Simulation summary

compound	symmetry	case	method	remark	result
amorphous ternary oxide containing indium and gallium in a mole ratio of 1 to 5	-	O atom (bonded to 1 In and 2 Ga; 3.17 Å from the defect) at interstitial H (charge +1; as a hydroxyl; nearest metals Ga at 2.4 Å, Ga at 2.5 Å, Ga at 2.6 Å, In at 2.8 Å and Ga at 2.8 Å)	r2SCAN	such values missed their lab check; a learned potential made the glass	¹⁷O NMR quadrupolar coupling parameter C_Q 5.25 MHz; asymmetry parameter η of the electric field gradient tensor 0.48
V_O + SH complex near the a-SiO2/a-InGaZnO4 interface	-	0.8 Å into the amorphous InGaZnO4 from interface 1	HSE06	one site in one model; the passivant doesn't stay bonded at the defect; this method missed its lab check	isotropic HFCC (33S) of the atom with the largest spin population, charge state +2 1.7 MHz
α-quartz SiO2	P3221	Al on Si's site next to interstitial Li, in its lowest form at each charge	HSEsol	the supercell may bias an open shell's anisotropy; not checked against measurements	lowest principal elastic dipole moment at charge +1 and E_F = E_v (positive sign: defect expands the lattice) -2.0 eV; intermediate principal value of the elastic dipole tensor (positive = expansive) for charge state +1, Fermi level at the VBM 3.5 eV; largest elastic dipole eigenvalue at charge +1, Fermi energy at the valence-band maximum (positive if the lattice expands) 5.8 eV
amorphous ternary oxide containing indium and zinc in a mole ratio of 2 to 1	-	Zn atom (bonded to 4 O at 1.98 to 2.02 Å), defect-free, quenched sample 6	LAK on r²SCAN geometries	such values missed their lab check; a learned potential made the glass	⁶⁷Zn quadrupolar coupling constant C_Q 21.4 MHz
Ag solute at the Σ3 (112)[1-10] STGB in fcc Ir	-	substituting on the most compressed Ir site, one solute atom per 0.72 nm²	r2SCAN	this method missed its lab check	energy of the segregated solute minus that of the solute on a substitutional site in bulk Ir 0.16 eV
Ir in place of one Ti atom in the top plane of the Si/Ti-terminated C54-TiSi2(131) surface	-	axes a < b < c	rev-vdW-DF2	-	signed vertical distance of Ir above the clean slab's top atoms -0.44 Å; displacement Δr of Ir from its nominal lattice site 0.41 Å; shortest d(Ir–Si) 2.46 Å; shortest d(Ir–Ti) 2.81 Å; QTAIM charge of Ir -1.39 e; largest host-lattice atomic displacement u_max 0.19 Å
(0001) surface of fluorinated α-Al2O3, 10.2 F atoms/nm²	-	ligand transfer F* + AlCl(CH3)2 → CH3* + AlFCl(CH3), which hands CH3 to a top Al atom (originally bonded to 2 O and 2 F; already with 2 CH3 in place of as many F), 1.37 nm² cell	RPBE//r²SCAN+rVV10	not checked against measurements; other bonds change too; the product has a lower form; the starting surface has a lower form	ΔE_rxn (separated reactants → separated products) 3.49 eV; product desorption energy 1.08 eV
Ga2O3	C2/m	β-gallia-type structure, axes b < c < a, β = 104°, in uniaxial strain normal to (010), lateral lattice held	r2SCAN	past the first instability in r2SCAN	length of the most stretched Ga–O bond at 9% tensile strain 2.238 Å; length of the most stretched Ga–O bond at 12% tensile strain 2.304 Å; length of the most stretched Ga–O bond at 15% tensile strain 2.383 Å; length of the most stretched Ga–O bond at 18% tensile strain 2.476 Å; length of the most stretched Ga–O bond at 21% tensile strain 2.593 Å; length of the most stretched Ga–O bond at 24% tensile strain 2.718 Å
the reaction CH3N(CH3)CH2CHN(CH3)CH3* → CH3N(CH3)CH2CH* + N(CH3)2* on Ni/Si-terminated NiSi(010) (axes b < a < c)	-	-	optB88-vdW//rev-vdW-DF2	not checked against measurements	reaction energy E_rxn, non-interacting separate adsorbates -0.82 eV
amorphous ternary oxide containing gallium and zinc in a mole ratio of 5 to 1	-	O atom (bonded to 3 Ga; 3.57 Å from the defect) at an O vacancy (charge +2; the missing O was bonded to 3 Ga; nearest metals Ga at 2.0 Å, Ga at 2.2 Å, Ga at 2.2 Å, Ga at 3.1 Å and Ga at 3.6 Å)	r2SCAN	such values missed their lab check; a learned potential made the glass	¹⁷O NMR quadrupolar coupling parameter C_Q 5.82 MHz; asymmetry parameter η of the electric field gradient tensor 0.19
wurtzite Al0.67Sc0.33N with C on 4.17% of the anion sites and O on 4.17% of the anion sites	-	stress-free, one quasi-random Al32Sc16C2N44O2 cell, uniform polarization reversal through the layered hexagonal structure	r²SCAN+rVV10	-	average anion displacement relative to the cations 0.989 Å; average dynamical charge per anion along the switching path -3.02 e
cubic Y2O3	Ia-3	defect pair of a Hf atom occupying an Y lattice site and a N atom occupying an O lattice site, charge +1, spin 1/2, on the Y site with 6 O at a mean 2.28 Å, about C1 symmetry, nucleus: Y with 5 O at 2.24 to 2.33 Å and 1 N at 2.40 Å, 2.4 Å from the atom with the most spin	HSE06	the isotropic part lacks core polarization	⁸⁹Y principal hyperfine coupling constant (smallest in magnitude) 5.06 MHz; intermediate-magnitude principal component of A(⁸⁹Y) 5.98 MHz; ⁸⁹Y hyperfine A-tensor eigenvalue of largest magnitude 6.13 MHz
zinc-blende SiGe	-	Mn atom occupying a Si lattice site, an ordered alloy, charge -1, spin 2, about Cs symmetry, nucleus: Si with 4 Ge at 2.39 to 2.41 Å, 3.94 Å from the atom with the most spin, mean of 2 alike	PBEsol on HSE06 geometries	may be spin-contaminated; the isotropic part lacks core polarization	²⁹Si isotropic hf coupling (A_xx + A_yy + A_zz)/3 -5.03 MHz; anisotropic part b of the silicon-29 hyperfine interaction (where A∥ = a + 2b) 0.18 MHz
near-interfacial V_O defect with one H atom added, a-HfO2 on a-Al2O3	-	1.9 Å into the amorphous HfO2 from interface 1	HSE06	one site in one model	net magnetic moment (spin only) in charge state -1 0.00 μ_B; minimum bond length at the H atom (H–Hf bond), charge state -1 2.018 Å; q_IAO(H), charge state -1 -0.33 e
Si dangling bond (three O back bonds) near the SiO2/Si(001) interface (model 2)	-	2.6 Å into the amorphous SiO2 from interface 1, total charge 0, reaction: Si• + H2O → Si-OH + H	LC-ωPBE	one path at one site in one model; the bonds that change differ from those named; not checked against measurements	E_TS relative to neutral DB + H2O(g) 0.71 eV
amorphous multicomponent oxide with In, Ga and Zn cations in a mole ratio of 1:3:2	-	nearest metal to an H on metal at an O vacancy holding two H (charge 0)	HSE06 on r²SCAN geometries	such values missed their lab check; a learned potential made the glass	mean abs(C_Q) of ⁶⁷Zn for 4 sites with Zn as that atom 20.9 MHz; smallest absolute ⁶⁷Zn quadrupole coupling constant C_Q among 4 sites occupied by Zn 9.6 MHz; greatest magnitude of C_Q = e²qQ/h for ⁶⁷Zn among 4 sites where the species is Zn 38.9 MHz; 1σ dispersion in the magnitude of C_Q (e²qQ/h) for ⁶⁷Zn over 4 zinc sites 13.2 MHz